Compound  Symmetry  Case  Functional  Result
SnGe3Se3Te  Pm  +1.8% shear deformation between [100] and [010]  SCAN  directional harmonic mean hole mass ⟨1/mh*⟩⁻¹ 0.244 m_e
Li2PtGa  F-43m  -  PET-OMAD-S (machine-learned potential)  Voigt–Reuss–Hill shear modulus 32.79 GPa; E_Hill 87.40 GPa; elastic stiffness c11 104.2 GPa; elastic stiffness c12 78.41 GPa; elastic stiffness c44 60.03 GPa; Poisson's ratio (Hill) 0.333
AlGaP2  P-4m2  -3% biaxial strain in the (001) plane, other dimensions held  PET-OMat-S (machine-learned potential)  energy relative to the unstrained structure 22.51 meV/atom; mean in-plane normal stress in the tension-positive convention -6.134 GPa
ScAl3O6  R3  -  MACE-MPA-0 (machine-learned potential)  Voigt–Reuss–Hill shear modulus 112.4 GPa; E_Hill 285.0 GPa; elastic stiffness c11 392.9 GPa; elastic stiffness c12 158.7 GPa; elastic stiffness c13 107.2 GPa; elastic stiffness c33 325.2 GPa